[DFT-r2SCAN] an O vacancy with added N near the interface of amorphous Al2O3 on bixbyite In2O3(001), 0.1 Å into the amorphous Al2O3 from interface 1 (remark: one site in one model; includes a wider rearrangement of the stack; the same calculation in HSE06 missed its lab check): thermodynamic charge transition level ε(+3/+2) above the valence-band maximum of bixbyite In2O3 = 0.71 eV, thermodynamic charge transition level ε(+2/-1) above the valence-band maximum of bixbyite In2O3 = 1.49 eV